Computed values

We ran r2SCAN+D4 on the Ge2Te3(10-13) surface (P-31m, No. 162) and found that its vacuum work function is 4.88 eV.